## hexagonal Nb5N6 in P63/mcm, No. 193, N diffusion via vacancies, path: the easiest that leads in all three directions
r2SCAN on a learned potential's paths results
3D migration barrier: 4.16 eV

## MgS in F-43m, Al on Mg's site
r2SCAN with HSE06 band edges results
remark: further charges may be stable
number of unpaired electrons in the +1 charge state: 0.00
number of unpaired electrons in the 0 charge state: 1

## Ba3Sn2O7 in I4/mmm, Sn vacancy
HSE06 results
remark: further charges may be stable
(2+/4+) level relative to the valence band maximum: 0.56 eV
(2+/4+) level's depth below the conduction band minimum: 2.98 eV
(0/2+) level relative to the valence band maximum: 1.06 eV
(0/2+) level's depth below the conduction band minimum: 2.48 eV
(1-/0) level relative to the valence band maximum: 1.45 eV
(1-/0) level's depth below the conduction band minimum: 2.09 eV

## orthorhombic HfP2 in Pnma, No. 62
r2SCAN results
E_f: -1.01 eV per atom